trigonal HfPtSe2Te2 (P-3m1), sulfur-for-tellurium substitution, site fraction 1/8; HSEsol; DOS near EF (about ±0.4 eV): 0.099 states/eV per atom
Mn5Co3 (Cmmm); DFT-PBEsol (remark: doubtful: the run may have ended in a false, metastable or unconverged electronic or spin state); DOS near EF (about ±0.4 eV): 1.236 states/eV per atom; spin polarisation near the Fermi level: 21.37 %; largest single-site spin moment (m_max): 1.578 μB
Co4BC (Fdd2); HISS; DOS near EF (about ±0.4 eV): 0.341 states/eV per atom
HfPt6Cu (P4/mmm), Ni substituting for Cu, 1 in 4; DFT-HSE06; DOS near EF (about ±0.4 eV): 0.533 states/eV per atom; spin polarisation near the Fermi level: -3.74 %; largest single-site spin moment (m_max): 1.568 μB
Pt5Ni4Cu (P4/mmm); DFT-HSE06; DOS near EF (about ±0.4 eV): 0.360 states/eV per atom; spin polarisation near the Fermi level: -33.33 %; largest single-site spin moment (m_max): 1.259 μB
güggenite (MgCu2O3), aluminum-for-magnesium substitution, site fraction 1/8; DFT (LDA); DOS near EF (about ±0.4 eV): 0.409 states/eV per atom
trigonal PdAu3In3Sn3 (P3m1), neutral palladium-on-tin antisite defect (6-fold site), 30-atom supercell; HISS (remark: doubtful); DOS near EF (about ±0.4 eV): 0.310 states/eV per atom
monoclinic GeSiC3 (Cm), neutral vacancy on the carbon sublattice (site 3 of 6), 30-atom supercell; OFR2; DOS near EF (about ±0.4 eV): 0.142 states/eV per atom
trigonal TiPt4S3Se7 (P3m1), neutral selenium-on-sulfur antisite defect (site 3 of 3), 45-atom supercell; rVV10 (remark: doubtful: the average over energy may be far from the value at the Fermi level itself, and can even change the other way); DOS near EF (about ±0.4 eV): 0.326 states/eV per atom
hexagonal Hf3Zr3FeBi2 (P-62m), tantalum-for-zirconium substitution, Ta doping level: 11.1%; DFT-HSE06; DOS near EF (about ±0.4 eV): 0.467 states/eV per atom
orthorhombic TiCuAl6 (Cmmm), neutral vacancy on the titanium sublattice, 32-atom supercell; r2SCAN+rVV10; DOS near EF (about ±0.4 eV): 0.375 states/eV per atom
trigonal Sb4AsTe7 (P-3m1), silicon-for-arsenic substitution, site fraction 1/4; HISS; DOS near EF (about ±0.4 eV): 0.294 states/eV per atom